When As1 Au1 Cs2 I6 [P4/mmm, #123] is calculated with r2SCAN meta-GGA, the electronic DOS in a window of about ±0.2 eV centered on the Fermi energy is 0.261 states/eV per atom. We ran BLYP on 15R-SiC (+1.5% (0001) biaxial strain) and found that its electron band mass is 0.37 m_e. Measurements on unstrained SiC (15R, R3m) find an electron mass of 1 m_e.